With optB88-vdW on rev-vdW-DF2 geometries, we obtain for an ordered monolayer of the aminosilane C15H35NSi (O-H* + R-SiMe2(NMe2) → O-SiMe2R* + HNMe2, R = undecyl) on (101) face of α-cristobalite (SiO$_2$) bearing 4.9 single silanol groups per square nanometre (coverage 2.45 molecules nm⁻², 2 per surface cell) (remark: this kind of calculation missed its lab check; such changes were mostly too negative) a ΔWF upon coating (vacuum-level offset, band bending not included) of -0.74 eV.
With r²SCAN+rVV10, we obtain for the etch step (*N)3Si(NH2) + H2O(g) → (*N)2Si(NH2)(OH) + *NH (H2O breaking the Si-N back bond) on amorphous Si3N4 with 4.3 NH2 and 4.3 NH per nm² (at the Si that starts bonded to N at 1.73, N at 1.73, N at 1.79 and N at 1.79 Å, whose 1.79 Å bond breaks, 1.16 nm² cell) (remark: one patch of a glass that a learned potential made; one site of one small amorphous model; the surface is metastable, as it has a lower form) a Hirshfeld charge of the reacting Si in the TS of 0.48 e, a Hirshfeld charge of the reacting O in the TS of -0.23 e and a Hirshfeld charge of the reacting H in the TS of 0.08 e.
With r²SCAN+rVV10//rev-vdW-DF2, we obtain for the decomposition of SiHF* to SiH* + F* over silicon-terminated C54 TiSi$_2$(111) with additional preadsorbed silicon (17.6 atoms/nm²) (periodic surface cell of 1.36 square nanometres) (remark: the same calculation in rev-vdW-DF2 missed its lab check on clean surfaces' barriers; the surface itself rearranges; the layer rearranges into a lower form than its reference; an adsorbed state may be short-lived; the layer has a lower arrangement that the search missed; the search may have missed a lower arrangement of the layer) a reverse activation barrier from the separately adsorbed products of 1.15 eV.
With r²SCAN+rVV10, we obtain for an O atom (in Cl2HHfO; bonded to H and Hf, and to Zr of the surface) of the adsorbed product of the step O-HfCl3* + H2O → O-HfCl2(OH)* + HCl (earlier: HfCl4 binds at O-H and loses Cl as HCl) on hydroxylated monoclinic ZrO2(-111), with 4.5 bridging OH per nm² (coverage 0.75 per nm²) (remark: the product may have lower forms) a d_O-H of 0.97 angstrom, a d_O-Hf of 2.17 angstrom, a bond length between adsorbate O and surface Zr of 2.18 angstrom and a height h above the top non-H atom of the adsorbate-free slab of 0.9 angstrom.
Calculations on the reaction O-H* + O-Hf(NMe2)3* → (O)2Hf(NMe2)2* + HNMe2 (later ligand exchange; following O-H* + Hf(NMe2)4 → O-Hf(NMe2)3* + HNMe2; the grafted Hf is bonded to one O and one OH of the surface) on a-InGaZnO$_4$ surface, OH coverage 6.9 nm⁻² (1.16 nm² simulation cell) with RPBE//r²SCAN+rVV10 (remark: r2SCAN+rVV10 missed its lab check on barriers; a lower path may exist; may be largely strain; one patch of a glass that a learned potential made) yield an E$_a$ (relative to an intermediate) of 0.41 eV.
Calculations on the O-doped (10-13)[1-210] symmetric tilt GB in hcp Ru (1 solute atom per 0.67 nm²) with DFT (PBEsol) (remark: only its sign in r2SCAN was checked against measurements) yield a change in ideal work of separation per segregant atom, Rice-Wang thermodynamic model, segregant at its most favourable site on either fracture surface (negative if embrittling) of -3.36 eV.
Calculations on the etch step (*Si)SiCl3 + H(g) → *Si• + SiHCl3(g) (H• breaking the last Si-Si back bond) on mono-H-terminated Si(111), one H per top-layer Si (in-plane supercell area: 1.15 nm2) with RPBE//r²SCAN+rVV10 (remark: not checked against measurements) yield a ΔE (separated reactants → separated products) of -1.58 eV, a reaction energy before product desorption, relative to the separated reactants of -1.40 eV and an energy of the desorbed gaseous product relative to its adsorbed state of -0.18 eV.
With HSE06 on r²SCAN geometries, we obtain for an O atom (bonded to 3 In and 1 Zn; 2.72 Å from the defect) at an O vacancy holding two H (charge +2; as one H on metal and a hydroxyl; the missing O was bonded to 3 In and 1 Zn; nearest metals In at 2.0 Å, In at 2.5 Å, In at 2.6 Å, Zn at 2.6 Å and In at 3.6 Å) in amorphous In-Ga-Zn-O (In:Ga:Zn = 5:1:3) (remark: such values missed their lab check; a learned potential made the glass) a NQCC C_Q for ¹⁷O of 3.10 MHz.
With PBE0-D3(BJ), we obtain for gaseous Hf(OMe)4(SMe2) a shortest center-to-ligand Hf-O distance of 1.919 angstrom, a maximum centre–ligand Hf–O bond distance of 1.965 angstrom, a Hf-S internuclear separation (center-ligand) of 2.875 angstrom, an intrinsic atomic orbital charge on the central Hf of 1.52 e and a Q$_{Bader}$ of the central Hf of 2.67 e.
With r²SCAN + Landauer transport, we obtain for the asymmetric 24.7° tilt grain boundary about [110], (-6 6 5)/(-7 7 1) in CsCl-type RuAl (remark: this method missed its lab check on pure metals' clean boundaries) a RA product of 1.14 fΩ m², a mean electron reflectivity seen from the (-6 6 5) grain of 61.4 %, a mean electron reflectivity seen from the (-7 7 1) grain of 60.9 % and a Landauer conductance per unit cross-sectional area of 0.5353 ×10¹⁵ S/m².
Calculations on ScPtSi (scandium platinum silicide) in Pnma, no. 62 (geometry optimized at the r²SCAN level, axis convention b < a < c) with DFT (PBEsol) yield an areal ballistic conductance for transport normal to the (001) plane of 0.299 ×10¹⁵ S/m², an areal ballistic conductance for transport normal to the (100) plane of 0.376 ×10¹⁵ S/m², an areal ballistic conductance for transport normal to the (010) plane of 0.604 ×10¹⁵ S/m², an areal ballistic conductance for transport normal to the (110) plane of 0.538 ×10¹⁵ S/m², an areal ballistic conductance for transport normal to the (101) plane of 0.348 ×10¹⁵ S/m² and an areal ballistic conductance for transport normal to the (011) plane of 0.555 ×10¹⁵ S/m².
Calculations on polar o-ZrO$_2$ co-doped on the cation sublattice with La (6.25%) and Mo (3.12%) (cell and ions relaxed to zero stress, single Zr$_{29}$La$_2$MoO$_{64}$ SQS cell) with DFT (PBEsol) yield a one third of the trace of the static dielectric tensor at fixed strain of 29.7, an ε$_{aa}$(0) at fixed strain, a being the long axis of 24.4, a static dielectric tensor component ε$_{22}$ at constant strain of 32.9 and a static relative permittivity ε$_r$ along the polar c-axis at constant strain of 31.9.